DFT results

[HSE] GdGeO (space group C2/m), on the lattice of GdSiO: highest spin magnetic moment among all atomic sites = 6.933 Bohr magnetons